With r2SCAN on r2SCAN+rVV10 geometries, we obtain for a surface O atom (bonded to H and Hf, and to Si of the adsorbate; 0.1 Å above the adsorbate-free surface's top heavy atom) beside intact adsorbed Si(OEt)4 on hydroxylated monoclinic HfO2(-111), with 2.3 terminal OH and 2.3 bridging OH per nm² (coverage 0.76 per nm²) a Bader charge on O in the ground state of -1.38 e and a Bader charge on core-ionised O, counting the hole's positive charge of -0.85 e. With r2SCAN on r2SCAN+rVV10 geometries, we obtain for a surface O atom (bonded to H and Si, and to Hf of the adsorbate; level with the adsorbate-free surface's top heavy atom) beside the adsorbed product of the step O-HfI3* + NH3 → O-HfI2(NH2)* + HI (earlier: HfI4 binds at O-H and loses I as HI) on α-cristobalite SiO2(101) with 4.9 Q³ silanols/nm² (adsorbed at a surface density of 0.61 × 10¹⁴ per cm²) (remark: the product may have lower forms) a Bader charge on O in the ground state of -1.47 e and a Bader charge on core-ionised O, counting the hole's positive charge of -0.90 e. Calculations on a surface O atom (bonded to 3 Al, and to Zr of the adsorbate; 1.8 Å below the adsorbate-free surface's top heavy atom) beside intact adsorbed ZrCl4 on amorphous Al2O3 with 7.2 OH per nm² (coverage 0.90 per nm²) with r2SCAN on r2SCAN+rVV10 geometries (remark: one small patch, and a learned potential made the glass; the surface is metastable, as it has a lower form; a bond of the surface opens) yield a Bader charge on O in the ground state of -1.60 e and a Bader charge on core-ionised O, counting the hole's positive charge of -0.94 e.